We ran SevenNet-0 (machine-learned potential) on NbNaO₃ (P4mm, tetragonal) (sheared by +5.4% between the [001] and [110] axes) and found that its E(ε) − E(0) is 5.190 meV per atom and its shear stress is 2.445 GPa.